* amorphous InGaZnO4 of low density (4.75 g/cm³), O atom (bonded to 3 Ga at 1.89 to 1.92 Å), defect-free, quenched sample 8: DFT-r2SCAN (remark: such values missed their lab check; a learned potential made the glass) ¹⁷O quadrupolar coupling constant C_Q 6.28 MHz, electric field gradient asymmetry parameter 0.28